Computed values

| formula | case | functional | result |
|---|---|---|---|
| the third intermediate in the aqueous cleavage of the Ge-O bond of GeF3-OSiH3 (a cluster model of SiGe's oxide) by HF2⁻ | 3 further explicit waters, etchant at 1 mol/L, associative path; at this point: adduct | B3LYP-D4/C-PCM | length of the Ge–O bond to the leaving group 1.970 Å |
| the first transition state in the aqueous cleavage of the Ge-O bond of Ge(OH)3-OSiH3 (a cluster model of SiGe's oxide) by H2O2 (keeping its O-O bond) | 3 further explicit waters, etchant at 1 mol/L, associative path; at this point: Ge-O forms and H transfer | B3LYP-D4/C-PCM | length of the Ge–O bond to the leaving group 1.819 Å; magnitude of the unstable-mode frequency 440 1/cm; forming Ge–O bond distance 2.061 Å; angle between the forming bond and the leaving-group bond 84 deg |